Task: estimate the GAM result for Sn substituting for As (5-fold site) in LaIrPdAs2 in P4/nmm (1 in 16) (remark: doubtful: it includes the strain energy of another functional's geometry).
Answer: substitution energy E_sub 0.3 eV